Task: estimate the HSE06 result for Hg3BeS4 in I-42m, no. 121.
Answer: lattice thermal conductivity in its best direction at 300 K by the Boltzmann equation in HSE06 1.25 W/(m K)